Crystal	Symmetry	Case	measured	Method	Remark	Specific surface energy [J/m^2]
NbTaAsP (100)	Imm2, No. 44	5.0 Å film	-	DFT (PBE)	doubtful: it includes the strain energy of another functional's geometry	2.38
brookite (TiO2)	-	(010) facet, 9.2 Å film	TiO2 (brookite, Pbca): mean surface energy 1 J/m² (calorimetry)	r2SCAN meta-GGA	doubtful: it includes the strain energy of another functional's geometry	1.19
NiMoSi (110)	F-43m, No. 216	9.9 Å film	-	AM05	doubtful: it includes the strain energy of another functional's geometry	2.13
InScYN3 (100)	C2/m, No. 12	9.8 Å film	-	PET-OMat-S (machine-learned potential)	-	2.06
CaHfO2Te	I4mm	(100) surface, 7.6 Å film	-	DFT (PBEsol)	doubtful: it includes the strain energy of another functional's geometry	0.71
Ru2GeSi	P21	(001) surface, 14.5 Å film	-	DFT-LDA	doubtful: it includes the strain energy of another functional's geometry	2.61
SnCdCu2 (11-20)	P-6m2, No. 187	4.2 Å film	-	DFT (PBEsol)	doubtful: it includes the strain energy of another functional's geometry	0.96
CaLi4N2 (110)	I4_1/amd, No. 141	5.3 Å film	-	DFT (PBEsol)	-	1.37
2H-MnBaO3 (11-20)	P6_3/mmc, No. 194	5.8 Å film	-	DFT (PBEsol)	not the ground state; doubtful: it includes the strain energy of another functional's geometry	0.88
Sc3In2N5	Immm	(010) surface, 4.6 Å film	-	PET-MAD-S 1.6 (machine-learned potential)	-	1.13
CdPt2Sr2 (100)	Immm, No. 71	9.1 Å film	-	r2SCAN meta-GGA	doubtful: it includes the strain energy of another functional's geometry	0.80
Pb2STe	R-3m	(11-20) surface, 4.4 Å film	-	r2SCAN meta-GGA	doubtful: it includes the strain energy of another functional's geometry	0.21